Computed values

compound & symmetry & case & theory & result & lab value \\
\hline
orthorhombic Rb$_2$Bi(IO$_3$)$_5$ & Aem2, orthorhombic & - & r2SCANh & calculated band gap 4.26 eV & - \\
orthorhombic MnFeAl & Pmmm, orthorhombic & - & DFT-r2SCAN & net magnetization 1.85 μB/atom & - \\
monoclinic Ca$_3$HfV$_{12}$O$_{32}$ & C2/m, monoclinic & - & DFT-HSE06 & calculated band gap 1.67 eV & - \\
triclinic Ti$_{53}$AlC$_{27}$N$_{27}$ & P1, triclinic & - & DFT-r2SCAN & ρ 5.14 g cm⁻³; formation energy ΔE$_{cp}$ relative to the most competing phases 21 meV atom⁻¹; cohesive energy 6.91 eV atom⁻¹; density of states at the Fermi level 0.31 per eV per atom & - \\
hexagonal LiTaO$_2$ & P6$_3$/mmc, hexagonal & - & DFT-r2SCAN & net magnetization 0.00 μB/atom & - \\
maslovite (BiPtTe) & - & (201) face & RPBE & γ$_{surf}$ 0.38 J/m^2 & - \\
orthorhombic BaGe$_2$O$_5$ (barium digermanate) & Cmce, orthorhombic & - & DFT-r2SCAN & net magnetization 0.00 μB/atom & - \\
Bi(N3)3 & P-1 & - & DFT-HSE06 & calculated lowest direct bandgap 3.06 eV & - \\
antiperovskite Ca$_3$BiN & - & - & DFT-HSE06 & calculated lowest direct bandgap 1.05 eV; calculated E$_g$^SOC 0.62 eV & - \\
orthorhombic Ba$_2$CaPt$_4$Bi$_4$ & Immm, orthorhombic & - & DFT-r2SCAN & ρ 10.31 g cm⁻³; cohesive energy 4.17 eV atom⁻¹; density of states at the Fermi level 0.334 per eV per atom & - \\
hexagonal LuGaO$_3$ & P6$_3$cm, hexagonal & - & DFT-HSE06 & calculated lowest direct bandgap 4.60 eV; ρ 8.19 g cm⁻³; formation energy ΔE$_{cp}$ relative to the most competing phases 14 meV atom⁻¹ & LuGaO3 (phase not stated): density 8.8 g/cm³ \\
tetragonal Ca$_2$CuO$_2$Br$_2$ & I4/mmm, tetragonal & - & r2SCAN+rVV10 & net magnetization 0.00 μB/atom & - \\
ScCrTeO6 & P-31c & - & r2SCAN+U & largest atom-resolved magnetic moment 2.42 Bohr magnetons; net magnetization 0.00 T; energy gain of the FM state over the most stable alternative spin configuration -7 meV per magnetic atom & - \\
α″-Fe$_8$N & - & - & DFT-r2SCAN & formation energy per atom -0.06 eV atom⁻¹ & Fe8N (phase not stated): formation enthalpy -11.286 kJ/mol, or -0.012997 eV/atom (298 K) \\
NaAsF6 & Fm-3m & (100) surface & r2SCAN+rVV10 & electron affinity (semilocal DFT) 3.69 eV; ionization potential (semilocal DFT) 10.23 eV & - \\
cubic UNi$_4$Pt & F$\bar{4}$3m, cubic & (111) face & DFT-r2SCAN & γ$_{surf}$ 2.19 J/m^2 & - \\